With r2SCAN, we obtain for a Ga atom (bonded to 4 O; 3.33 Å from the defect) at an O vacancy (charge 0; the missing O was bonded to 1 In, 1 Ga and 1 Zn; nearest metals Ga at 1.5 Å, In at 1.9 Å, Zn at 2.2 Å, Ga at 3.3 Å and Ga at 3.4 Å) in low-density a-InGaZnO₄ (ρ = 4.75 g/cm³) (remark: such values missed their lab check; a learned potential made the glass) a gallium-71 quadrupolar coupling C_Q of 15.0 MHz and an electric field gradient asymmetry parameter of 0.62.